Calculated properties

- ZnRuSbO₆ (P4₂nm): r2SCAN shifted to the HSE06 gap n(E ⊥ c) at 589 nm 2.78, refractive index nc at 589 nm 3.02
- RbLiPbSe2 (C2/m): r2SCAN+rVV10 shifted to the HSE06 gap refractive index at 37° from [001] at a wavelength of 589 nm 2.45, n (E ∥ b, λ = 589 nm) 2.55, refractive index n at 34° from [100] (λ = 589 nm) 2.71
- defect pyrochlore CsFe₂F₆ (Pnma): r2SCAN+U shifted to the HSE06 gap refractive index along the a axis at 589 nm 1.59, n (E ∥ b, λ = 589 nm) 1.58, refractive index nc at 589 nm 1.62
- CaEu(OH)₂I₂ (Cm): r2SCAN shifted to the HSE06 gap refractive index at 9° from [001] at a wavelength of 589 nm 1.86, n (E ∥ b, λ = 589 nm) 1.88, principal refractive index at 589 nm (axis close to the bc-plane normal) 1.89
- Ho₄Zr₃O₁₂ (P-1): r2SCAN shifted to the HSE06 gap refractive index at 42° from [001] at a wavelength of 589 nm 1.99, index of refraction at 42° to the b-axis for a wavelength of 589 nm 2.03, index of refraction at 48° to the b-axis for a wavelength of 589 nm 2.04
- Rb3Tb2DyO6 (C2/m): r2SCAN shifted to the HSE06 gap refractive index at 589 nm normal to the ab plane 1.82, refractive index along the a axis at 589 nm 1.89, n (E ∥ b, λ = 589 nm) 1.89
- Mg₂VBr₆ (P-31m): r2SCAN+U+rVV10 shifted to the HSE06 gap n(E ⊥ c) at 589 nm 1.90, refractive index nc at 589 nm 1.86
- Sm₆NiBr₁₀ (P-1): r2SCAN+rVV10 shifted to the HSE06 gap principal refractive index at 589 nm (axis close to the bc-plane normal) 1.81, index of refraction at 43° to the b-axis for a wavelength of 589 nm 2.02, refractive index at 23° from [001] at a wavelength of 589 nm 2.12
- Rb₃Rh₂Br₉ (P6₃/mmc): r2SCAN+rVV10 shifted to the HSE06 gap n(E ⊥ c) at 589 nm 2.16, refractive index nc at 589 nm 2.20
- C₇H₁₂AgNO₃S (C2): r2SCAN+rVV10 shifted to the HSE06 gap refractive index n at 6° from [100] (λ = 589 nm) 1.67, n (E ∥ b, λ = 589 nm) 1.72, 589 nm index of refraction with vibration direction nearly normal to (001) 1.73
- K4CuV5O15Cl (P4): r2SCAN shifted to the HSE06 gap n(E ⊥ c) at 589 nm 1.95, refractive index nc at 589 nm 1.90
- Mg₃(PO₄)₂·22H₂O (P-1): r2SCAN+rVV10 shifted to the HSE06 gap index of refraction at 25° to the b-axis for a wavelength of 589 nm 1.47, refractive index n at 29° from [100] (λ = 589 nm) 1.48, refractive index at 44° from [001] at a wavelength of 589 nm 1.48